First-principles data

## bare In0.5Ga0.5As(110) surface, surface As atom (bonded to 2 Ga and In, and to Hf of the adsorbate; 0.5 Å below the adsorbate-free surface's top heavy atom) beside intact adsorbed HfCl4, areal coverage of 0.69 per square nanometer
r2SCAN ΔSCF on r2SCAN+rVV10 geometries results
remark: its lab check passed, but had no case like this; the alloy is an ordered stand-in; its calibration, in a metal, may not carry over
core-level As 3d5/2 binding energy (from the vacuum level of the adsorbate-free surface, calibrated to one measured line): 45.71 eV

## gaseous Cr(C2Me2)(CO)4, name: (2-butyne)tetracarbonylchromium
PBE0-D3(BJ)//ωB97X-D3(BJ) results
remark: not checked against measurements
vertical ionization energy: 7.62 eV
adiabatic ionization energy: 7.38 eV
vertical electron affinity: 0.69 eV
adiabatic electron affinity: 1.13 eV
anion vertical detachment energy: 1.64 eV

## diffusion of oxygen in bulk iridium
DFT-PBEsol results
remark: the same calculation in r2SCAN missed its lab check
energy of the substitutional O above the most stable state of O there: 0.00 eV
energy of the interstitial O above the most stable state of O there: 0.30 eV

## 3C-SiC (F-43m), B on Si's site next to a vacancy of Si, 3C polytype, charge -1, spin 1, about Cs symmetry, nucleus: C with 3 Si at 1.84 Å, with the most spin
r2SCAN on HSE06 geometries results
remark: the ground state is unsure; may be spin-contaminated
net spin on the atom (in its Voronoi cell): 0.681 electrons

## an O vacancy near the interface of SiO2 on Si(111), 5.3 Å into the amorphous SiO2 from interface 1, at a site bonded to 2 Si
DFT-r2SCAN results
remark: one site in one model; shallow levels aren't counted
stable charge across the gap of Si: 0.00 e

## reaction Ti(N(CH3)2)3(Cp)* → Ti(CH3NCH2)(N(CH3)2)2(Cp)* + H* on Si-terminated C54-TiSi2(111) precovered with 4.4 I per nm², periodic surface cell of 1.82 square nanometres
rev-vdW-DF2 results
remark: this method missed its lab check on clean surfaces' barriers
activation barrier from the adsorbed reactant: 0.69 eV
energy of the transition state relative to the gas-phase reactant: 0.11 eV

## CuAu-I GaAlAs2, point defect K_Ga, atomically ordered alloy, each species in equilibrium with its pure elemental phase
r2SCAN with HSE06 band edges results
remark: not converged with the cell's size; not checked against measurements
formation energy with Fermi level in mid gap: 3.09 eV
most stable charge with Fermi level in mid gap: -1 e

## Mo(N(CH3)2)4 coadsorbed with 14.3 Al per nm² on Mo(110), periodic surface cell of 1.75 square nanometres
rev-vdW-DF2 results
remark: this method missed its lab check on clean surfaces; an adsorbed state may be short-lived; it binds differently on the clean surface
change in adsorption energy from the clean surface (positive if weaker): 2.99 eV

## TiN(111), with a full layer of NH in the places of the next N, surface N atom (bonded to H and 3 Ti, and to Zr of the adsorbate; 0.1 Å above the adsorbate-free surface's top heavy atom; one of 2 alike) beside the adsorbed product of the step N-H* + ZrCl4 → N-ZrCl3* + HCl, coverage 1.08 per nm²
r2SCAN+rVV10 results
remark: an idealized termination; the product may have lower forms
bond length N-H: 1.02 Å
shortest bond length N-Ti: 2.07 Å
longest bond length N-Ti: 2.16 Å
bond length N-Zr (to the adsorbate): 2.33 Å

## SiO2-on-Si3N4 structure, Si atom (bonded to 4 O at 1.58 to 1.80 Å; 2.7 Å from the defect's centre; 3.3 Å into the amorphous SiO2 from the interface) at an O vacancy (charge +2; 5.2 Å into the amorphous SiO2 from the interface) in a stack
PBEsol ΔSCF on HSE06 geometries results
remark: atoms' shifts narrowly missed their lab check; one small model of the interface; the frozen core made Si's shifts 12% too large in test molecules; includes this model's interface dipole; not converged with the cell's size
core-level Si 2p binding-energy shift (relative to the mean line inside the amorphous Si3N4 without the defect): 3.05 eV
initial-state part of the Si 2p shift (relative to the mean line inside the amorphous Si3N4 without the defect): 2.31 eV

## vanadium aluminium carbide (V2AlC) (P63/mmc, hexagonal), vacancy-mediated migration of Y, substitutional on the Al site, paired with V_Al
RPBE on r2SCAN geometries results
remark: not checked against measurements; the host rearranges differently round the pair and the lone vacancy; in the lowest pair an atom of V has filled the Al vacancy and left its own site empty
solute-vacancy binding energy (positive if they attract): 0.22 eV

## unsupported ultrathin film of rutile-phase SnO2 (P42/mnm) consisting of 6 cation planes parallel to (100), 2 by 1 cell, top and bottom faces each with 1 × (peroxidic O added) per 30 Å² cell
r2SCAN+rVV10 results
remark: not checked against measurements
mean bond length in cation layer 1 (counted from the surface, mean of both faces): 2.056 Å
mean bond length in cation layer 2 (counted from the surface, mean of both faces): 2.061 Å
mean bond length in cation layer 3 (counted from the surface, mean of both faces): 2.061 Å